The band of the Si-H stretch of SiH bonded to four Mo (one mode per cell) at the reacting site after the step SiH2Cl* → SiH2* + Cl* (earlier: SiH2Cl2 dissociates at its bond to Cl) on clean Mo(110) surface (1.1 nm² cell) was studied in PBEsol (remark: not checked against measurements; the product may have lower forms), where its infrared intensity (per cell, field normal to the surface) equals 27 km/mol.

A gallium antisite on the arsenic site neighboring a gallium antisite on the arsenic site in zinc-blende GaAs [#216] (charge +1, spin 1/2, about Cs symmetry) was studied in PBEsol on HSE06 geometries (remark: the ground state is unsure), where its net spin on all the As atoms equals 0.47 electrons and its net spin on all the Ga atoms equals 0.53 electrons.

Within r2SCAN+rVV10, a single Y adatom on the Al(111) surface (remark: this method missed its lab check on barriers) is found to have a hopping diffusion barrier in the easiest direction of 0.149 eV.

Scandium on the hafnium site in hafnon (HfSiO4) (charge 0, spin 1/2, about C1 symmetry, nucleus: O with 1 Si at 1.59 Å, 1 Hf at 2.16 Å and 1 Sc at 2.31 Å, 2.52 Å from the atom with the most spin) was studied in HSE06 (remark: a lower, rearranged state exists), where its net p spin on the atom (in its PAW sphere) equals 0.053 electrons.

Within ωB97M-V/C-PCM//B3LYP-D4, the reaction [Ga(OH)3–OSi(OH)3]⁻(aq) + H3PO4(aq) (Ga–O cleavage, Ga silicate cluster model) (3 further explicit waters, etchant at 1 mol/L, a path on which the metal first binds the new group) (remark: this method missed its lab check; the metal has fewer neighbors than in many solids, so may react far more easily than its film; the metal may hold too few waters; ωB97M-V's barriers on metals are below measured ones; forms with a further bridge, which can be much lower, were left out) is found to have a Gibbs energy barrier at 25 °C (largest rise from the reactants or any minimum reached first) of 52.8 kJ/mol and a log10 of the Eyring rate per bond in s⁻¹ (25 °C, 1 mol/L of etchant) of 3.6.

One H2 molecule in a-CaMgSi2O6 (at one cell's lowest site, centred 2.62 Å from the nearest atom of the undisturbed glass, closest contact H to O 2.38 Å) was studied in PBE0-D3(BJ) on r2SCAN+rVV10 geometries (remark: not checked against measurements; a learned potential made the glass), where its solution energy (from the free gas, negative if bound) equals -0.11 eV.

Within HSE06, nitrogen on the oxygen site neighboring carbon on the oxygen site in ferroelectric orthorhombic HfO2 (in its lowest form at each charge) (remark: the supercell may bias an open shell's anisotropy; not checked against measurements) is found to have a transition level above the valence band top at a hydrostatic volume change of -1.5% (+1/0) of 3.477 eV, a transition level above the valence band top at a hydrostatic volume change of +1.5% (+1/0) of 3.562 eV, a transition level above the valence band top at -2% biaxial strain in the (001) plane (+1/0) of 3.563 eV, a transition level above the valence band top at +2% biaxial strain in the (001) plane (+1/0) of 3.510 eV, a transition level above the valence band top at -1% strain under uniaxial stress along [100] (+1/0) of 3.508 eV and a transition level above the valence band top at +1% strain under uniaxial stress along [100] (+1/0) of 3.527 eV.

Within rev-vdW-DF2, H2 on MnP-type RhSi(011) (axes b < a < c), Si termination, precovered with 8.8 Cl per nm² (1.58 nm² cell) (remark: this method missed its lab check on clean surfaces; it binds differently on the clean surface) is found to have a change in adsorption energy from the clean surface (positive if weaker) of -0.09 eV.

the reaction Ru(cymene)(chd)(g) + 21/2 CH3OH(g) → Ru(s) + 21/2 CO(g) + 16 CH4(g) (chd: 1,3-cyclohexadiene, cymene: p-cymene) was studied in r2SCAN+rVV10//rev-vdW-DF2 (remark: this method missed its lab check, putting depositions too far uphill), where its electronic reaction energy equals 0.95 eV, its reaction free energy with each gas at 1 bar (200 °C) equals -10.82 eV, its reaction free energy with each gas at 1 bar (300 °C) equals -12.92 eV and its reaction free energy with each gas at 1 bar (400 °C) equals -15.00 eV.

Within rev-vdW-DF2, CH2CHNCH2 adsorbed on the (100) facet of NiAl with Al as the terminating layer is found to have a shortest bond from adsorbate C to surface Al of 2.05 Å, a shortest bond from adsorbate N to surface Al of 2.00 Å, a C-H bond length within the adsorbate of 1.10 Å, a C-C bond length within the adsorbate of 1.44 Å and a longest C-N bond length within the adsorbate of 1.47 Å.

Within PBE0-D3(BJ)//ωB97X-D3(BJ), the gas-phase ion-pair formation e⁻ + MoCl5(py) → MoCl4(py)⁺ + Cl⁻ + e⁻ (py: pyridine) (remark: not checked against measurements) is found to have a thermochemical threshold energy at 0 K of 6.30 eV.

substitutional P on an In site near the Al2O3/InP(001) interface with In-terminated InP (3.0 Å into the InP from interface 1, the upper cation-terminated (001) face of InP against Al2O3, at a site bonded to 4 P) was studied in r²SCAN (remark: one site in one model; includes a wider rearrangement of the stack; not converged with the cell's size; the same calculation in HSE06 missed its lab check), where its effective correlation energy U (charge +1) equals -0.62 eV and its effective correlation energy U (charge 0) equals 1.54 eV.

Zinc on the lanthanum site in hexagonal La2O3 [#164] (charge +1, spin 1, about Cs symmetry, nucleus: Zn with 4 O at 2.00 to 2.09 Å, part of the defect, 3.34 Å from the atom with the most spin) was studied in HSE06 (remark: a lower, rearranged state exists), where its quadrupole coupling eQVzz/h of ⁶⁷Zn equals 21.7 MHz, its field-gradient asymmetry η equals 0.11, its net spin on the atom (in its Voronoi cell) equals -0.005 electrons, its net s spin on the atom (in its PAW sphere) equals -0.001 electrons, its net p spin on the atom (in its PAW sphere) equals -0.002 electrons and its net d spin on the atom (in its PAW sphere) equals 0.001 electrons.

Within DD-PBE0 on r2SCAN geometries, an Y atom inserted into amorphous SiOCN containing 11% H (charge 0, mean over cells' lowest sites) (remark: not checked against measurements; the glass is a bond-switching model; charge or spin leaves the guest in some cells) is found to have a solution energy (against a free Y atom) of -4.02 eV.

Titanium on the magnesium site neighboring fluorine on the oxygen site in B1 MgO (charge 0, spin 3/2, about Cs symmetry, nucleus: Mg with 5 O at 2.03 to 2.13 Å, 2.93 Å from the atom with the most spin, mean of 2 alike) was studied in HSE06 (remark: the isotropic part lacks core polarization), where its principal ²⁵Mg hyperfine value (smallest in size) equals -7.37 MHz, its principal ²⁵Mg hyperfine value (middle in size) equals -7.41 MHz and its principal ²⁵Mg hyperfine value (largest in size) equals -9.18 MHz.

Ti on Si's site near the interface of pseudomorphic Si0.75Ge0.25 on Si(001) (2.1 Å into the Si0.75Ge0.25 from interface 1, at a site bonded to 4 Si) was studied in TASK (remark: one site in one model; shallow levels aren't counted), where its stable charge with the Fermi level at the VBM of Si0.75Ge0.25 equals 0.00 e and its stable charge with the Fermi level at the CBM of Si0.75Ge0.25 equals -1 e.